Computed values

Crystal  Space group  System  Method  Result
Ta<sub>3</sub>W<sub>2</sub>Mo<sub>4</sub>  P-3m1  hafnium incorporated on the tantalum sublattice (Hf<sub>Ta</sub>) (14-fold site), 1 of 12 replaced  r2SCAN  lattice constant a 4.522 Å; lattice constant c 8.332 Å; mean distance from the doped site to its 14 nearest neighbours 2.982 Å; change in volume per atom 0.344 %
Mg<sub>2</sub>SnSiP<sub>4</sub>  I-4  -  PBEsol  elastic Debye temperature 370.0 K